Relaxed structures from a DFT study of interstitial H at the Σ3 (111)[1-10] symmetric tilt grain boundary in diamond-cubic Si

They can include metastable forms and reference structures, such as a clean host or a free molecule. Learned potentials proposed many of the starting structures, and made any amorphous part.

A periodic cell (HSi216, charge -1), relaxed in r2SCAN:
217
Lattice="16.3327 0 0 0 16.3327 0 0 0 16.3327" pbc="T T T"
Si 4.051 1.488 1.167
Si 9.5 1.487 1.161
Si 14.943 1.487 1.163
Si 1.33 4.209 1.166
Si 6.776 4.209 1.164
Si 12.221 4.209 1.163
Si 4.054 6.931 1.163
Si 9.499 6.933 1.162
Si 14.942 6.929 1.166
Si 12.222 9.649 1.167
Si 1.332 9.653 1.163
Si 6.777 9.655 1.162
Si 4.056 12.376 1.162
Si 9.5 12.377 1.16
Si 14.943 12.375 1.164
Si 1.334 15.098 1.162
Si 6.779 15.099 1.16
Si 12.221 15.098 1.161
Si 5.414 0.126 2.52
Si 10.861 0.127 2.524
Si 16.307 0.127 2.523
Si 2.688 2.846 2.529
Si 8.139 2.848 2.525
Si 13.581 2.848 2.526
Si 5.414 5.569 2.526
Si 10.861 5.573 2.523
Si 16.3 5.566 2.53
Si 2.692 8.291 2.525
Si 8.137 8.293 2.524
Si 13.58 8.287 2.529
Si 5.416 11.015 2.524
Si 10.86 11.012 2.52
Si 16.303 11.013 2.526
Si 2.694 13.736 2.524
Si 8.138 13.737 2.523
Si 13.582 13.738 2.525
Si 1.325 1.489 3.892
Si 6.771 1.486 3.88
Si 12.221 1.487 3.889
Si 4.051 4.209 3.888
Si 9.503 4.211 3.884
Si 14.939 4.205 3.895
Si 1.33 6.929 3.887
Si 6.776 6.931 3.886
Si 12.223 6.924 3.892
Si 4.054 9.653 3.885
Si 9.499 9.654 3.883
Si 14.943 9.65 3.888
Si 1.332 12.375 3.886
Si 6.777 12.376 3.885
Si 12.22 12.37 3.88
Si 4.055 15.098 3.883
Si 9.498 15.097 3.885
Si 14.945 15.102 3.884
Si 2.695 0.127 5.243
Si 8.128 0.126 5.239
Si 13.592 0.132 5.247
Si 5.416 2.849 5.247
Si 10.866 2.858 5.247
Si 8.14 5.57 5.246
Si 5.414 8.29 5.247
Si 10.861 8.294 5.243
Si 2.692 11.013 5.247
Si 8.139 11.014 5.246
Si 13.582 11.015 5.247
Si 5.415 13.738 5.246
Si 10.86 13.727 5.239
Si 16.304 13.739 5.246
Si 16.288 2.836 5.262
Si 2.687 5.566 5.25
Si 13.57 5.554 5.262
Si 16.3 8.286 5.25
Si 4.054 1.487 6.607
Si 9.493 1.491 6.581
Si 14.911 1.506 6.639
Si 1.322 4.205 6.611
Si 6.781 4.207 6.609
Si 12.24 4.177 6.639
Si 4.051 6.929 6.608
Si 9.503 6.932 6.605
Si 14.939 6.921 6.611
Si 1.33 9.65 6.608
Si 6.776 9.652 6.607
Si 12.221 9.653 6.607
Si 4.053 12.375 6.607
Si 9.494 12.376 6.608
Si 14.941 12.38 6.609
Si 1.334 15.102 6.605
Si 6.777 15.093 6.608
Si 12.224 15.092 6.582
Si 10.833 0.1 7.906
Si 5.418 0.127 7.966
Si 16.303 0.132 7.958
Si 2.692 2.848 7.969
Si 8.145 2.847 7.969
Si 5.416 5.57 7.968
Si 10.866 5.569 7.958
Si 16.288 5.554 7.98
Si 2.688 8.287 7.97
Si 8.139 8.291 7.968
Si 13.582 8.291 7.969
Si 5.411 11.01 7.969
Si 10.861 11.017 7.966
Si 16.303 11.015 7.968
Si 2.693 13.738 7.968
Si 8.135 13.734 7.977
Si 13.581 13.744 7.969
Si 13.491 2.757 8.059
Si 1.329 1.487 9.329
Si 6.778 1.487 9.33
Si 4.054 4.209 9.329
Si 9.493 4.235 9.326
Si 14.911 4.177 9.31
Si 1.325 6.924 9.327
Si 6.771 6.937 9.33
Si 12.221 6.928 9.329
Si 4.05 9.649 9.328
Si 9.5 9.655 9.329
Si 14.943 9.653 9.329
Si 1.338 12.37 9.33
Si 6.771 12.37 9.325
Si 12.22 12.377 9.33
Si 4.056 15.098 9.329
Si 9.507 15.106 9.321
Si 14.97 15.092 9.326
Si 12.032 1.298 9.518
H 11.054 0.319 10.498
Si 2.693 0.127 10.689
Si 8.149 0.133 10.683
Si 13.645 0.1 10.716
Si 5.418 2.85 10.69
Si 10.833 2.91 10.716
Si 16.303 2.858 10.684
Si 2.695 5.573 10.69
Si 8.128 5.577 10.691
Si 13.592 5.569 10.684
Si 5.413 8.297 10.691
Si 10.861 8.292 10.689
Si 16.307 8.293 10.69
Si 2.698 11.012 10.691
Si 8.139 11.018 10.689
Si 13.584 11.017 10.69
Si 5.419 13.738 10.689
Si 10.867 13.748 10.683
Si 16.311 13.726 10.69
Si 9.507 1.495 12.043
Si 1.334 4.211 12.047
Si 14.945 6.932 12.047
Si 9.508 12.382 12.043
Si 6.782 15.106 12.043
Si 12.229 15.107 12.042
Si 4.056 1.487 12.051
Si 14.969 1.49 12.057
Si 6.777 4.208 12.056
Si 12.224 4.235 12.057
Si 4.055 6.933 12.051
Si 9.498 6.931 12.052
Si 1.334 9.654 12.051
Si 6.779 9.656 12.05
Si 12.221 9.655 12.051
Si 4.057 12.377 12.05
Si 14.942 12.376 12.056
Si 1.333 15.097 12.052
Si 5.419 0.127 13.411
Si 10.867 0.133 13.401
Si 16.311 0.126 13.423
Si 2.693 2.848 13.411
Si 8.135 2.839 13.415
Si 13.581 2.847 13.405
Si 5.415 5.57 13.411
Si 10.86 5.577 13.422
Si 16.304 5.57 13.41
Si 2.694 8.293 13.413
Si 8.138 8.294 13.412
Si 13.582 8.291 13.411
Si 5.418 11.017 13.412
Si 10.861 11.018 13.411
Si 16.304 11.014 13.411
Si 2.695 13.737 13.412
Si 8.144 13.743 13.406
Si 13.573 13.735 13.414
Si 1.338 1.486 14.78
Si 6.772 1.492 14.779
Si 12.22 1.486 14.772
Si 4.053 4.209 14.774
Si 9.494 4.208 14.773
Si 14.941 4.207 14.769
Si 1.332 6.931 14.774
Si 6.777 6.931 14.773
Si 12.22 6.937 14.779
Si 4.056 9.655 14.773
Si 9.5 9.656 14.772
Si 14.943 9.652 14.774
Si 1.332 12.376 14.773
Si 6.782 12.381 14.768
Si 12.226 12.371 14.778
Si 4.057 15.099 14.772
Si 9.508 15.106 14.767
Si 14.942 15.093 14.773
Si 2.698 0.126 16.137
Si 8.139 0.127 16.131
Si 13.584 0.127 16.132
Si 5.411 2.848 16.139
Si 10.861 2.85 16.132
Si 16.303 2.849 16.134
Si 2.692 5.569 16.136
Si 8.139 5.57 16.135
Si 13.582 5.569 16.134
Si 5.416 8.292 16.134
Si 10.86 8.297 16.137
Si 16.303 8.29 16.136
Si 2.693 11.015 16.134
Si 8.138 11.017 16.132
Si 13.581 11.01 16.139
Si 5.418 13.737 16.132
Si 10.861 13.738 16.131
Si 16.304 13.738 16.135

A periodic cell (HSi216, charge -1), relaxed in r2SCAN:
217
Lattice="16.3327 0 0 0 16.3327 0 0 0 16.3327" pbc="T T T"
Si 13.623 0.013 0.01
Si 5.433 2.72 0
Si 10.886 2.72 -0.001
Si 5.442 8.166 0.007
Si 10.885 8.162 -0.002
Si 16.329 8.157 0
Si 8.167 10.891 -0.001
Si 5.439 13.609 -0.002
Si 10.89 13.613 0
Si 16.329 13.61 -0.001
Si 0.087 2.81 0.089
Si 15 1.391 1.341
Si 4.085 1.333 1.356
Si 9.523 1.358 1.36
Si 6.8 4.081 1.36
Si 12.249 4.08 1.36
Si 4.07 6.794 1.352
Si 9.522 6.802 1.359
Si 14.942 6.808 1.356
Si 1.357 9.524 1.36
Si 6.806 9.53 1.355
Si 12.24 9.53 1.361
Si 4.078 12.245 1.359
Si 14.967 12.247 1.36
Si 9.527 12.251 1.358
Si 1.357 14.972 1.36
Si 6.807 14.964 1.361
Si 12.253 14.977 1.357
Si 1.545 4.269 1.548
H 2.525 5.248 2.529
Si 2.744 2.657 2.747
Si 8.16 2.718 2.72
Si 13.607 2.709 2.715
Si 5.429 5.435 2.714
Si 10.885 5.441 2.72
Si 16.266 5.468 2.747
Si 2.711 8.152 2.714
Si 8.159 8.163 2.72
Si 13.599 8.174 2.721
Si 5.439 10.882 2.72
Si 10.88 10.888 2.721
Si 16.327 10.884 2.72
Si 2.717 13.608 2.72
Si 8.164 13.604 2.721
Si 13.603 13.607 2.72
Si 5.45 16.323 2.721
Si 10.883 16.327 2.72
Si 16.318 16.331 2.715
Si 1.353 1.332 4.088
Si 6.8 1.36 4.087
Si 12.244 1.356 4.078
Si 4.07 4.072 4.073
Si 9.522 4.08 4.081
Si 14.941 4.077 4.088
Si 1.349 6.794 4.073
Si 6.795 6.794 4.073
Si 12.245 6.803 4.082
Si 4.07 9.519 4.073
Si 9.521 9.523 4.08
Si 14.969 9.524 4.087
Si 1.356 12.245 4.081
Si 6.799 12.244 4.08
Si 12.243 12.246 4.082
Si 4.08 14.969 4.082
Si 9.523 14.967 4.082
Si 14.965 14.968 4.078
Si 5.442 2.728 5.445
Si 10.885 2.719 5.442
Si 16.329 2.72 5.436
Si 2.711 5.434 5.431
Si 8.159 5.441 5.442
Si 0.005 8.166 5.445
Si 5.434 8.157 5.436
Si 10.883 8.164 5.443
Si 2.717 10.882 5.442
Si 8.16 10.883 5.442
Si 13.606 10.887 5.442
Si 5.44 13.607 5.443
Si 10.884 13.608 5.443
Si 16.328 13.609 5.442
Si 8.163 16.33 5.442
Si 13.606 16.33 5.441
Si 13.599 5.442 5.453
Si 2.718 16.323 5.453
Si 4.084 1.36 6.803
Si 9.524 1.358 6.804
Si 14.969 1.36 6.8
Si 1.357 4.081 6.803
Si 6.806 4.076 6.809
Si 12.24 4.082 6.81
Si 4.07 6.794 6.798
Si 9.521 6.801 6.802
Si 14.969 6.808 6.803
Si 1.352 9.53 6.809
Si 6.796 9.519 6.799
Si 12.246 9.524 6.804
Si 4.078 12.244 6.802
Si 9.522 12.246 6.803
Si 14.968 12.248 6.804
Si 1.358 14.964 6.81
Si 6.801 14.969 6.804
Si 12.246 14.97 6.804
Si 10.886 -0.002 8.166
Si 2.717 2.718 8.163
Si 8.167 2.72 8.17
Si 13.607 2.719 8.165
Si 5.439 5.441 8.161
Si 10.88 5.442 8.167
Si 16.327 5.441 8.163
Si 2.717 8.162 8.161
Si 8.16 8.163 8.162
Si 13.606 8.163 8.166
Si 5.439 10.883 8.162
Si 10.884 10.886 8.165
Si 16.329 10.89 8.17
Si 2.718 13.604 8.167
Si 8.162 13.608 8.165
Si 13.607 13.61 8.166
Si 5.439 16.33 8.166
Si 16.328 16.331 8.165
Si 1.357 1.358 9.526
Si 6.802 1.358 9.527
Si 12.248 1.359 9.529
Si 4.078 4.08 9.525
Si 9.527 4.079 9.53
Si 14.967 4.081 9.526
Si 1.356 6.802 9.524
Si 6.799 6.801 9.523
Si 12.243 6.803 9.525
Si 4.078 9.523 9.523
Si 9.522 9.524 9.525
Si 14.968 9.525 9.527
Si 6.8 12.246 9.525
Si 12.246 12.247 9.527
Si 1.356 12.251 9.53
Si 4.079 14.967 9.525
Si 9.524 14.969 9.527
Si 14.968 14.972 9.529
Si 8.164 -0.002 10.889
Si 13.611 0.001 10.893
Si 5.439 2.719 10.888
Si 10.89 2.721 10.892
Si 16.329 2.72 10.889
Si 2.717 5.441 10.888
Si 8.164 5.442 10.883
Si 13.603 5.441 10.886
Si 5.44 8.163 10.886
Si 10.884 8.164 10.887
Si 16.328 8.162 10.888
Si 2.718 10.888 10.883
Si 8.162 10.886 10.887
Si 13.607 10.887 10.889
Si 5.44 13.608 10.887
Si 10.886 13.609 10.889
Si 16.33 13.613 10.892
Si 2.717 16.327 10.886
Si 4.075 1.356 12.247
Si 6.807 4.082 12.243
Si 4.08 6.803 12.248
Si 9.523 6.803 12.246
Si 14.965 6.799 12.247
Si 1.358 9.53 12.243
Si 6.801 9.524 12.249
Si 12.246 9.525 12.249
Si 4.079 12.246 12.246
Si 9.524 12.247 12.249
Si 6.801 14.97 12.249
Si 9.526 1.359 12.251
Si 14.971 1.362 12.258
Si 1.357 4.08 12.252
Si 12.253 4.078 12.256
Si 14.968 12.25 12.251
Si 1.355 14.976 12.255
Si 12.247 14.971 12.25
Si 0.008 0.013 13.625
Si 10.89 0.001 13.613
Si 2.712 2.709 13.61
Si 8.162 2.719 13.61
Si 13.622 2.731 13.625
Si 5.45 5.442 13.602
Si 10.883 5.441 13.606
Si 16.318 5.435 13.61
Si 2.718 8.174 13.602
Si 8.163 8.163 13.609
Si 13.606 8.162 13.609
Si 5.439 10.887 13.609
Si 10.886 10.887 13.61
Si 16.328 10.885 13.61
Si 2.717 13.607 13.606
Si 8.164 13.61 13.61
Si 13.611 13.614 13.613
Si 5.438 16.33 13.609
Si 4.085 4.077 14.944
Si 1.353 6.808 14.944
Si 1.338 1.39 15.003
Si 6.797 1.36 14.972
Si 12.255 1.362 14.974
Si 9.523 4.081 14.97
Si 15 4.062 15.003
Si 6.8 6.808 14.972
Si 12.244 6.799 14.968
Si 4.084 9.524 14.972
Si 9.524 9.525 14.97
Si 14.97 9.521 14.972
Si 1.357 12.247 14.97
Si 6.802 12.248 14.97
Si 12.248 12.25 14.971
Si 4.075 14.968 14.968
Si 9.526 14.972 14.971
Si 14.971 14.979 14.974
Si 2.712 -0.002 16.321
Si 8.16 5.441 16.33
Si 13.607 5.435 16.321
Si 2.744 5.468 16.269
Si 2.717 10.884 16.33
Si 13.607 10.885 16.331
Si 8.162 16.331 16.331

A periodic cell (HSi216, charge -1), relaxed in r2SCAN:
217
Lattice="16.3327 0 0 0 16.3327 0 0 0 16.3327" pbc="T T T"
Si 4.218 1.429 1.296
Si 9.663 1.422 1.308
Si 15.107 1.429 1.295
Si 1.496 4.151 1.296
Si 6.939 4.16 1.299
Si 12.384 4.152 1.29
Si 4.223 6.872 1.296
Si 9.67 6.866 1.286
Si 15.114 6.874 1.307
Si 1.498 9.595 1.297
Si 6.948 9.589 1.291
Si 12.377 9.598 1.3
Si 4.221 12.315 1.297
Si 9.664 12.314 1.296
Si 15.108 12.319 1.297
Si 1.497 15.04 1.298
Si 6.941 15.039 1.297
Si 12.386 15.041 1.296
Si 0.135 0.069 2.659
Si 5.58 0.069 2.658
Si 11.023 0.063 2.664
Si 2.857 2.79 2.659
Si 8.297 2.792 2.658
Si 13.744 2.792 2.655
Si 0.141 5.513 2.664
Si 5.575 5.508 2.663
Si 11.024 5.513 2.658
Si 2.861 8.233 2.657
Si 8.311 8.226 2.652
Si 13.745 8.24 2.658
Si 0.135 10.956 2.658
Si 5.585 10.951 2.653
Si 11.029 10.961 2.664
Si 2.859 13.677 2.658
Si 8.303 13.676 2.657
Si 13.746 13.68 2.659
Si 1.495 1.43 4.021
Si 6.942 1.429 4.02
Si 12.386 1.43 4.019
Si 9.664 4.149 4.018
Si 4.214 4.152 4.024
Si 15.107 4.151 4.019
Si 1.501 6.874 4.022
Si 6.942 6.872 4.016
Si 12.387 6.873 4.018
Si 4.221 9.595 4.017
Si 9.664 9.594 4.016
Si 15.107 9.595 4.02
Si 1.497 12.317 4.019
Si 6.942 12.315 4.017
Si 12.385 12.322 4.024
Si 4.219 15.04 4.019
Si 9.663 15.035 4.022
Si 15.106 15.042 4.021
Si 2.857 0.068 5.381
Si 8.302 0.066 5.38
Si 13.746 0.071 5.384
Si 0.133 2.791 5.384
Si 5.58 2.79 5.382
Si 11.024 2.79 5.381
Si 2.854 5.511 5.385
Si 8.303 5.512 5.379
Si 13.747 5.513 5.381
Si 0.138 8.235 5.38
Si 5.582 8.233 5.378
Si 11.025 8.234 5.379
Si 2.859 10.956 5.379
Si 8.303 10.955 5.378
Si 13.746 10.957 5.382
Si 0.135 13.679 5.381
Si 5.581 13.677 5.379
Si 11.026 13.683 5.385
Si 4.218 1.43 6.744
Si 9.664 1.426 6.741
Si 15.103 1.433 6.748
Si 1.491 4.153 6.747
Si 6.942 4.151 6.743
Si 12.385 4.152 6.743
Si 4.217 6.874 6.737
Si 9.664 6.872 6.742
Si 15.111 6.873 6.741
Si 1.497 9.596 6.742
Si 6.941 9.595 6.741
Si 12.386 9.594 6.743
Si 4.219 12.317 6.742
Si 9.663 12.32 6.737
Si 15.106 12.319 6.744
Si 1.495 15.041 6.743
Si 6.941 15.04 6.741
Si 12.383 15.045 6.747
Si 0.134 0.07 8.105
Si 5.58 0.069 8.104
Si 11.027 0.075 8.11
Si 2.855 2.791 8.105
Si 8.306 2.788 8.102
Si 13.743 2.794 8.113
Si 0.128 5.51 8.11
Si 5.574 5.513 8.098
Si 11.024 5.512 8.106
Si 2.858 8.235 8.101
Si 8.302 8.235 8.103
Si 13.748 8.23 8.102
Si 0.135 10.957 8.104
Si 5.58 10.956 8.103
Si 11.023 10.962 8.098
Si 2.857 13.679 8.103
Si 8.302 13.678 8.101
Si 13.746 13.682 8.105
Si 1.491 1.433 9.468
Si 6.943 1.429 9.464
Si 12.373 1.445 9.48
Si 9.669 4.141 9.465
Si 4.219 4.151 9.464
Si 15.091 4.163 9.48
Si 1.498 6.873 9.461
Si 6.931 6.874 9.457
Si 12.395 6.867 9.465
Si 4.218 9.595 9.464
Si 9.663 9.606 9.457
Si 15.108 9.594 9.464
Si 1.495 12.319 9.465
Si 6.942 12.319 9.464
Si 12.386 12.317 9.464
Si 4.218 15.042 9.465
Si 9.664 15.038 9.461
Si 15.103 15.046 9.468
Si 2.855 0.071 10.825
Si 8.306 0.067 10.823
Si 13.743 0.078 10.829
Si 0.126 2.794 10.829
Si 5.584 2.792 10.827
Si 2.858 5.513 10.825
Si 8.297 5.509 10.799
Si 0.137 8.23 10.823
Si 5.581 8.239 10.826
Si 11.028 8.24 10.799
Si 2.857 10.957 10.825
Si 8.297 10.956 10.826
Si 13.745 10.953 10.827
Si 0.133 13.682 10.825
Si 5.58 13.68 10.825
Si 11.024 13.679 10.825
Si 11.043 2.822 10.857
Si 13.714 5.494 10.857
Si 9.637 6.9 12.124
Si 4.219 1.43 12.186
Si 9.669 1.43 12.176
Si 15.091 1.445 12.198
Si 1.495 4.152 12.187
Si 6.948 4.152 12.187
Si 4.221 6.873 12.184
Si 15.106 6.867 12.176
Si 1.496 9.594 12.186
Si 6.939 9.598 12.195
Si 12.384 9.589 12.187
Si 4.214 12.322 12.186
Si 9.664 12.316 12.184
Si 15.107 12.317 12.185
Si 1.492 15.045 12.188
Si 6.942 15.041 12.186
Si 12.385 15.041 12.186
Si 12.295 4.242 12.277
Si 0.128 0.075 13.545
Si 5.574 0.063 13.548
Si 11.024 0.071 13.547
Si 2.858 2.79 13.547
Si 8.296 2.764 13.543
Si 13.714 2.822 13.528
Si 0.132 5.512 13.547
Si 5.581 5.513 13.548
Si 2.859 8.234 13.547
Si 8.311 8.226 13.539
Si 13.772 8.24 13.544
Si 0.141 10.962 13.548
Si 5.575 10.961 13.543
Si 11.024 10.956 13.548
Si 2.854 13.683 13.546
Si 8.303 13.677 13.547
Si 13.746 13.679 13.547
Si 10.836 5.699 13.735
H 9.854 6.676 14.717
Si 1.498 1.426 14.908
Si 6.931 1.422 14.908
Si 12.395 1.43 14.902
Si 4.221 4.149 14.907
Si 9.637 4.088 14.934
Si 15.106 4.141 14.902
Si 1.496 6.872 14.907
Si 6.953 6.866 14.901
Si 12.447 6.899 14.934
Si 4.223 9.594 14.907
Si 9.67 9.584 14.901
Si 15.114 9.606 14.908
Si 1.501 12.32 14.908
Si 6.942 12.314 14.907
Si 12.387 12.316 14.907
Si 4.217 15.035 14.908
Si 9.664 15.04 14.907
Si 15.111 15.038 14.907
Si 2.858 0.066 16.269
Si 8.302 0.068 16.27
Si 13.748 0.067 16.265
Si 0.137 2.788 16.265
Si 5.581 2.792 16.274
Si 11.028 2.764 16.275
Si 2.86 5.512 16.268
Si 8.312 5.504 16.259
Si 13.772 5.509 16.275
Si 0.136 8.235 16.27
Si 5.586 8.226 16.261
Si 11.032 8.226 16.261
Si 2.861 10.955 16.268
Si 8.311 10.951 16.261
Si 13.745 10.956 16.274
Si 0.138 13.678 16.269
Si 5.582 13.676 16.268
Si 11.025 13.677 16.268

A periodic cell (HSi216, charge -1), relaxed in r2SCAN:
217
Lattice="16.3327 0 0 0 16.3327 0 0 0 16.3327" pbc="T T T"
Si 13.548 0.024 0.025
Si 10.881 2.73 -0.001
Si 8.161 5.444 -0.001
Si 5.446 8.16 -0.001
Si 10.885 8.163 -0.002
Si 2.731 10.879 -0.001
Si 0.025 13.546 0.025
Si 4.077 1.35 1.351
Si 9.527 1.359 1.36
Si 14.963 1.35 1.351
Si 1.352 4.075 1.351
Si 6.802 4.079 1.359
Si 12.25 4.08 1.365
Si 4.081 6.801 1.359
Si 9.525 6.802 1.36
Si 14.97 6.802 1.359
Si 1.361 9.525 1.36
Si 6.804 9.523 1.36
Si 12.247 9.524 1.356
Si 4.082 12.249 1.365
Si 9.525 12.245 1.356
Si 14.967 12.221 1.366
Si 1.352 14.961 1.351
Si 6.803 14.969 1.359
Si 12.223 14.966 1.366
Si 2.715 2.713 2.715
Si 8.165 2.72 2.721
Si 13.619 2.722 2.724
Si 5.441 5.44 2.72
Si 10.888 5.443 2.72
Si 16.331 5.438 2.72
Si 2.721 8.163 2.721
Si 8.165 8.164 2.721
Si 13.61 8.165 2.72
Si -0.001 10.879 2.731
Si 5.444 10.886 2.72
Si 10.888 10.886 2.719
Si 2.724 13.617 2.724
Si 8.166 13.608 2.72
Si 13.611 13.609 2.714
Si 5.44 16.33 2.72
Si 10.881 16.331 2.731
Si 16.325 16.323 2.71
Si 1.352 1.35 4.076
Si 6.802 1.358 4.08
Si 12.25 1.364 4.081
Si 4.077 4.076 4.077
Si 9.527 4.081 4.082
Si 14.966 4.086 4.087
Si 1.359 6.801 4.08
Si 6.803 6.802 4.082
Si 12.249 6.804 4.083
Si 4.082 9.526 4.082
Si 9.527 9.526 4.082
Si 14.972 9.52 4.088
Si 1.365 12.249 4.082
Si 6.806 12.248 4.083
Si 12.251 12.249 4.078
Si 4.088 14.965 4.087
Si 9.521 14.971 4.088
Si 14.971 14.97 4.081
Si -0.002 2.719 5.439
Si 5.441 2.719 5.441
Si 10.888 2.719 5.444
Si 2.721 5.44 5.441
Si 8.166 5.442 5.443
Si 13.61 5.447 5.448
Si -0.001 8.16 5.445
Si 5.443 8.164 5.443
Si 10.889 8.166 5.445
Si 2.72 10.886 5.444
Si 8.168 10.887 5.445
Si 13.61 10.887 5.443
Si -0.002 13.607 5.441
Si 5.448 13.609 5.448
Si 10.888 13.608 5.443
Si 2.72 16.33 5.44
Si 8.161 16.331 5.445
Si 13.608 16.33 5.441
Si 4.081 1.358 6.802
Si 9.525 1.359 6.804
Si 14.97 1.358 6.803
Si 1.359 4.079 6.802
Si 6.803 4.08 6.803
Si 12.249 4.081 6.805
Si 4.082 6.802 6.803
Si 9.527 6.804 6.805
Si 14.97 6.807 6.808
Si 1.36 9.523 6.804
Si 6.805 9.526 6.805
Si 12.249 9.528 6.807
Si 4.083 12.247 6.806
Si 9.529 12.248 6.807
Si 14.971 12.247 6.804
Si 1.36 14.969 6.803
Si 6.809 14.968 6.808
Si 12.249 14.97 6.804
Si 2.721 2.72 8.164
Si 8.165 2.72 8.165
Si 13.61 2.719 8.166
Si -0.001 5.444 8.161
Si 5.443 5.442 8.165
Si 10.889 5.443 8.167
Si 2.722 8.164 8.165
Si 8.167 8.166 8.167
Si 13.612 8.169 8.171
Si -0.001 10.883 8.164
Si 5.445 10.887 8.167
Si 10.892 10.89 8.171
Si 2.72 13.608 8.166
Si 8.171 13.61 8.17
Si 13.61 13.609 8.167
Si -0.002 16.33 8.166
Si 5.446 16.331 8.161
Si 10.885 16.33 8.164
Si 1.361 1.359 9.526
Si 6.804 1.359 9.524
Si 12.247 1.355 9.525
Si 4.082 4.081 9.527
Si 9.527 4.081 9.527
Si 14.972 4.087 9.521
Si 1.36 6.803 9.524
Si 6.805 6.804 9.527
Si 12.249 6.806 9.529
Si 4.083 9.526 9.527
Si 9.529 9.527 9.528
Si 14.969 9.532 9.533
Si 1.356 12.245 9.525
Si 6.808 12.248 9.529
Si 12.252 12.251 9.536
Si 4.088 14.971 9.521
Si 9.534 14.967 9.533
Si 14.971 14.969 9.53
Si -0.001 2.73 10.88
Si 5.444 2.719 10.887
Si 10.888 2.718 10.887
Si 2.72 5.443 10.887
Si 8.168 5.443 10.889
Si 13.61 5.442 10.888
Si -0.001 8.163 10.884
Si 5.445 8.166 10.888
Si 10.892 8.17 10.892
Si 2.719 10.886 10.887
Si 8.172 10.89 10.892
Si 13.622 10.902 10.903
Si 5.443 13.608 10.888
Si 10.903 13.621 10.903
Si 16.326 13.598 10.889
Si 2.731 16.331 10.88
Si 8.164 16.33 10.884
Si 13.6 16.324 10.889
Si 4.082 1.364 12.25
Si 9.525 1.355 12.246
Si 14.967 1.364 12.222
Si 1.365 4.08 12.25
Si 6.806 4.081 12.249
Si 4.083 6.804 12.249
Si 9.529 6.806 12.249
Si 14.971 6.803 12.248
Si 1.356 9.524 12.246
Si 6.808 9.528 12.249
Si 1.366 14.966 12.223
Si 6.805 14.97 12.248
Si 12.251 4.077 12.25
Si 12.252 9.535 12.252
Si 4.078 12.249 12.251
Si 9.537 12.251 12.252
Si 14.951 12.28 12.281
Si 12.281 14.95 12.281
Si 0.025 0.024 13.547
Si 2.724 2.722 13.618
Si 8.166 2.719 13.609
Si 13.611 2.713 13.61
Si -0.002 5.44 13.608
Si 5.448 5.447 13.61
Si 10.888 5.442 13.609
Si 2.72 8.165 13.609
Si 8.171 8.169 13.611
Si 13.61 8.166 13.61
Si 5.443 10.887 13.609
Si 10.903 10.902 13.622
Si 16.326 10.887 13.599
Si 2.714 13.609 13.611
Si 8.167 13.609 13.61
Si 5.441 16.33 13.608
Si 10.889 16.324 13.599
Si 13.702 13.7 13.701
Si 1.352 1.35 14.962
Si 6.803 1.358 14.97
Si 12.223 1.364 14.967
Si 4.088 4.086 14.966
Si 9.521 4.087 14.972
Si 14.971 4.08 14.971
Si 1.36 6.802 14.97
Si 6.809 6.807 14.969
Si 12.249 6.803 14.971
Si 4.088 9.52 14.972
Si 9.534 9.532 14.968
Si 14.971 9.529 14.971
Si 1.366 12.222 14.967
Si 6.805 12.247 14.971
Si 12.281 12.28 14.951
Si 4.081 14.97 14.971
Si 9.53 14.969 14.97
Si 15.16 15.158 15.159
H 16.139 16.138 16.139
Si 5.44 2.719 16.331
Si 16.325 2.709 16.325
Si 2.72 5.439 16.331
Si 13.608 5.44 16.331
Si -0.002 8.165 16.331
Si 8.164 10.883 16.331
Si 13.6 10.887 16.325
Si 5.441 13.607 16.331
Si 10.889 13.598 16.325
Si 2.71 16.324 16.325
Si 8.166 16.33 16.331
